First-principles data

| crystal | symmetry | system | theory | remark | result |
|---|---|---|---|---|---|
| InGaZnO4 (amorphous, low density, 5.24 g/cm³) | - | Zn atom (bonded to 3 O; to 4 O without the defect; 3.74 Å from the defect) at an O vacancy holding one H (charge +1; as H on metal; the missing O was bonded to 2 In, 1 Ga and 1 Zn; nearest metals Ga at 1.8 Å, Zn at 2.0 Å, In at 2.5 Å, In at 3.1 Å and In at 3.7 Å) | r2SCAN | not checked against measurements; a learned potential made the glass; without the cell's charged background, about 0.2 eV higher per unit of positive charge; with the core hole its sign may differ | initial-state Zn 1s binding-energy shift (relative to its element's mean in the defect-free film) 0.46 eV; initial-state Zn 1s binding-energy shift (relative to the same atom without the defect) 0.29 eV |
| Hf(OtBu)4 adsorbed on hydroxylated anatase TiO2(001), with 4.7 terminal OH per nm² | - | coverage 0.39 per nm², intact | rev-vdW-DF2//r2SCAN+rVV10 | not checked against measurements; the real surface's reconstruction is left out; at best metastable, as a reacted form is lower in r2SCAN+rVV10 | adsorption energy (negative if bound) -1.17 eV |
| aqueous Si(OSi(OH)3)2(OH)-OSi(OH)3 | - | before any attack on the bond shown by the dash | B3LYP-D4/C-PCM | - | Si-O distance (bond to the leaving group) 1.620 Å |
| rocksalt titanium mononitride | - | rhodium-on-titanium substitution | r2SCAN | not checked against measurements | isotropic principal value of the elastic dipole (positive if it expands the crystal) 3.3 eV |
| corundum (aluminium oxide) | - | hafnium-on-aluminum substitution, charge -1, atom: O with 3 Al at 1.85 to 1.99 Å and 1 Hf at 2.22 Å, 2.2 Å from the defect | r2SCAN ΔSCF | such values missed their lab check | core-level O 1s binding-energy shift (relative to the perfect crystal) -0.52 eV; initial-state part of the O 1s shift (relative to the perfect crystal) -0.30 eV; final-state (screening) part of the O 1s shift (relative to the perfect crystal) -0.22 eV |
| Al-doped ferroelectric orthorhombic ZrO2 (Pca2_1, 12.5% of cation sites) with charge-compensating vacancies on 3.12% of the O sites and the dopants successively filling adjacent cation planes perpendicular to the a axis | - | stress-free, Zr28Al4O62 cell | r2SCAN+rVV10 | the polar phase is strongly distorted | volume per cation site 33.24 Å³; mean polar displacement of the anions from their fluorite sites 0.181 Å |
| amorphous indium gallium zinc oxide with an atomic ratio of In:Ga:Zn = 1:4:1 | - | O atom (neighbours Ga at 1.81 Å (which has 3 O), Ga at 1.92 Å (6 O), Ga at 1.94 Å (5 O); 3.24 Å from the defect) at an O vacancy (charge +1; the missing O was bonded to 1 In, 2 Ga and 1 Zn; nearest metals Ga at 1.7 Å, Zn at 2.0 Å, Ga at 2.3 Å, In at 2.4 Å and Ga at 3.5 Å) | HSE06 on r2SCAN geometries | a learned potential made the glass; this form is never the stable one in HSE06 | net s spin on the atom (in its PAW sphere) 0.003 electrons; net p spin on the atom (in its PAW sphere) 0.043 electrons |
| bare Ru(0001) | - | reaction Ru(tmm)(CO)3 → Ru(tmm)(CO)2* + CO* (Ru(tmm)(CO)3 = tricarbonyl(trimethylenemethane)ruthenium) at a full inhibitor layer of ethanethiol (bound by EtSH → C2H5S* + ½ H2; 6.3 per nm²), 1.57 nm² cell, gas at 10 Pa | transition-state theory on r2SCAN+rVV10 | not checked against measurements; a higher saddle may lie on the way; a spectator ligand has slipped on or left its metal; an unconfirmed saddle; the inhibitors move aside, over an unknown barrier; with estimated vibrations | log10 of the prefactor of the reaction from the adsorbed state in s⁻¹ (250 °C) 12.5; log10 of the rate constant of the reaction from the adsorbed state in s⁻¹ (250 °C) -9.9 |
| amorphous InGaO_x (In/Ga = 1/1) | - | Ga atom (neighbours O at 1.82, 1.86, 1.92 and 1.93 Å; nearest metal Ga at 2.93 Å; 1.76 Å from the defect) at an O vacancy (charge +1; the missing O was bonded to 3 Ga; nearest metals Ga at 1.8 Å, Ga at 2.0 Å, Ga at 2.5 Å, In at 3.4 Å and Ga at 3.9 Å) | HSE06 on r2SCAN geometries | a learned potential made the glass; it may ionize in a larger cell; this form is never the stable one in HSE06 | net s spin on the atom (in its PAW sphere) 0.005 electrons; net p spin on the atom (in its PAW sphere) 0.006 electrons; net d spin on the atom (in its PAW sphere) 0.004 electrons |
| gaseous EtPO3H2 | - | name: ethylphosphonic acid | ωB97M-V//ωB97X-D3(BJ) | - | vertical ionization energy 10.79 eV |
| amorphous indium gallium zinc oxide with an atomic ratio of In:Ga:Zn = 5:1:6 | - | O atom (bonded to 2 Ga and 1 Zn at 1.82 to 1.95 Å), defect-free, quenched sample 4 | LAK on r2SCAN geometries | such values missed their lab check; a learned potential made the glass | quadrupole coupling C_Q of ¹⁷O 4.91 MHz |
| bare (100) face of MgO | - | Si atom (bonded to 2 H and 2 Cl, and to O of the surface) of intact adsorbed SiH2Cl2, coverage 0.71 per nm² | r2SCAN ΔSCF on r2SCAN+rVV10 geometries | not checked against measurements; a bond of the surface opens | core-level Si 2p3/2 binding-energy shift (relative to Si bonded to 2 H and 2 Cl in gaseous SiH2Cl2) -2.54 eV; initial-state part of the Si 2p3/2 shift (relative to Si bonded to 2 H and 2 Cl in gaseous SiH2Cl2) -1.36 eV; final-state (screening) part of the Si 2p3/2 shift (relative to Si bonded to 2 H and 2 Cl in gaseous SiH2Cl2) -1.18 eV |
| an O vacancy in a stack of monoclinic HfO2(001) between TaC(001) electrodes | - | 2.1 Å from the electrode's outer plane at interface 2, at a site bonded to 2 Hf + 1 Ta, 7.5×10¹³ per cm² | PBEsol | one site in one model; includes another atom's leaving its site | number of Bader electrons that the electrode gains from the defect 1.20 |
| an isolated pair of neutral Al and Ru atoms | - | lowest electronic state found, classical scattering by the repulsive part of the potential, by centre-of-mass energy | scalar-relativistic CCSD(T) | not checked against measurements; a point of its curve is missing | momentum-transfer cross section (at 100 eV) 3.59 Å² |
| bulk InF3 | R-3c | etch reaction InF3(s) + HCl(g) → InF2Cl(g) + HF(g) | HSE06-D3(BJ)//r2SCAN+rVV10 | only r2SCAN+rVV10 has a lab check's verdict | overall reaction energy per atom removed 2.60 eV |
| the gas-phase dissociative ionization e⁻ + nacnac → CH3NC(CH3)CHCCH3 + NMe⁺ (rearranged) + 2 e⁻ | - | parent molecule: the neutral radical of the N,N'-dimethyl-2,4-pentanediiminato ligand | PBE0-D3(BJ)//ωB97X-D3(BJ) | not checked against measurements | thermochemical threshold energy at 0 K 11.74 eV |
| regular Si–O bond near the a-SiO2/a-InGaZnO4 interface (model 2) | - | 0.8 Å into the amorphous SiO2 from interface 2, total charge 0, reaction: Si-O + H2O → Si-OH + H-O | HSE06 | one path at one site in one model; an end point may not be fully relaxed; more than one step, with one saddle converged; not checked against measurements | forward barrier 1.14 eV |
| amorphous HfO2 with 6.7 OH/nm² | - | reaction O-[C4H12NSi]* + HfCp2Me2 → O-Hf(C5H5)2Me* + [C4H12NSi]Me (HfCp2Me2 = bis(cyclopentadienyl)dimethylhafnium) at a full inhibitor layer of bis(dimethylamino)dimethylsilane (bound by SiMe2(NMe2)2 + H* → SiC4H12N* + C2H7N; 1.7 per nm²), less one molecule per cell,, 1.19 nm² cell, gas at 10 Pa | transition-state theory on r2SCAN+rVV10 | not checked against measurements; an unconfirmed saddle; one patch of a glass that a learned potential made; other bonds change too; with estimated vibrations | log10 of the prefactor of the reaction from the adsorbed state in s⁻¹ (250 °C) 10.8; log10 of the rate constant of the reaction from the adsorbed state in s⁻¹ (250 °C) -15.5 |
| CH3CH2CH3* dissociation to CH3CH2CH2* and H* on C54-phase TiSi2(131) with mixed Si/Ti termination (indexed with a < b < c) | - | - | optB88-vdW//rev-vdW-DF2 | the same calculation in rev-vdW-DF2 missed its lab check; the barrier may be too low, as DFT didn't follow the whole path | activation barrier from the adsorbed reactant 0.90 eV; energy of the transition state relative to the gas-phase reactant 0.17 eV |
| gaseous AlMe3(SMe2) | - | name: (dimethyl sulfide)trimethylaluminium | r2SCAN-D4//ωB97X-D3(BJ) | not checked against measurements | vertical ionization energy 8.49 eV; adiabatic ionization energy 7.70 eV; adiabatic electron affinity (the anion is in loosely held pieces) 0.48 eV; anion vertical detachment energy (the anion is in loosely held pieces) 3.23 eV |
| the reactant complex of the gas-phase reaction Ru(C2H5)Cp(CO) + B(OH)(OSiH3)2 → RuH(OB(OSiH3)2)(C2H5)Cp(CO) | - | singlet; second reactant: a molecular model of boron's hydroxyl; surface modeled: silica | ωB97X-D3(BJ) | - | H-O distance (bond that the reaction breaks) 0.98 Å; H-O Mayer bond order (bond that the reaction breaks) 0.86; Ru-H distance (bond that the reaction forms) 2.56 Å; Ru-H Mayer bond order (bond that the reaction forms) 0.03; Ru-O distance (bond that the reaction forms) 3.53 Å; Ru-O Mayer bond order (bond that the reaction forms) 0.00 |
| an extra H atom in amorphous Ni50Zr50 | - | mean over cells, without zero-point energy | PBEsol on rescaled r2SCAN geometries | the same calculation in r2SCAN missed its lab check on diffusion barriers; the glass itself settled at a site, which makes this unsure; for H in metallic glasses such barriers are mostly above the measured ones; a learned potential made the glass | activation energy of diffusion 0.68 eV |
| amorphous HfO2 between Ru(0001) electrodes | - | O atom (bonded to 3 Hf at 2.15 to 2.20 Å and 1 Ru at 2.17 Å; 2.2 Å into the amorphous HfO2 from the electrode's outer plane) in a stack | r2SCAN ΔSCF | atoms' shifts narrowly missed their lab check; one small model of the interface; the stack has a lower, rebuilt form; the oxide's binding energies are probably too high | core-level O 1s binding energy (from the Fermi level, calibrated to one measured line) 530.28 eV |
| gas-phase dissociative electron attachment e⁻ + GeEt2 → GeEt⁻ + C2H5 | - | - | CCSD(T)//ωB97X-D3(BJ) | not checked against measurements | thermochemical threshold energy at 0 K 1.70 eV |